Simulation summary

Ga(NEt2)3 adsorbed on α-cristobalite SiO2(101) with 4.9 single silanols per nm², adsorbed as the whole molecule, 0.61 per square nanometre
functional: RPBE-D3//r2SCAN+rVV10
remark: the same calculation in r2SCAN+rVV10 missed its lab check; counts from the monomer, though the vapour can be largely dimers; at best metastable, as a reacted form is lower in r2SCAN+rVV10
adsorption energy (negative if bound): -1.21 eV